Computed values

Within GGA-PBEsol, wurtzite indium monophosphide (P6_3mc) (uniaxially strained by -0.8% along [11-20]) is found to have a lowest optical phonon frequency at Γ (imaginary shown as negative) of 49.75 1/cm.
Measurements on GaN (P63mc) at ambient pressure find a density of 6.095 g/cm³. Within r²SCAN, tetragonal gallium mononitride (P4_2/mnm) (at a pressure of 8 GPa) is found to have an a-axis length of 5.390 Å, a unit-cell parameter c of 3.162 Å, a D_calc of 6.053 g/cm³, a ⟨dNN⟩ of 1.894 Å, a d_min(Ga–first shell) of 1.894 Å and a longest Ga bond length in the first coordination shell of 1.958 Å.
Within rMS-RPBEl, cubic IrMoTaTi (F-43m) is found to have a volume of 15.6 Å^3/atom.
MgZn3Se3Te (Amm2) (+3% biaxial strain in the (001) plane, other dimensions held) was studied in r²SCAN, where its computed direct band gap equals 1.572 eV.
tetragonal ZnMg3O4 (P4/nmm) was studied in DD-RSH-CAM, where its computed VBM–CBM gap equals 6.33 eV.
Within HISS, orthorhombic TiZrSi2 (Pmc2_1) is found to have an average DOS within approximately ±0.2 eV of the Fermi level of 0.178 states/eV per atom.
Within LDA, tetragonal Zn3CdO4 (P-4m2) is found to have an E_form of -1.49 eV/atom.
Within GGA-PBEsol, SrAu2Zn (R-3m) is found to have a volume of 22.8 Å^3/atom.